First-principles data

Task: estimate the r2SCAN result for orthorhombic perovskite SrRhO3.
Answer: saturation magnetisation μ_0M_s 0.19 T and spin polarization at the Fermi level -100 %

Task: estimate the r2SCAN result for tetragonal MgNi9Ge2 in P4/mmm.
Answer: saturation magnetisation μ_0M_s 0.19 T and spin polarization at the Fermi level -66 %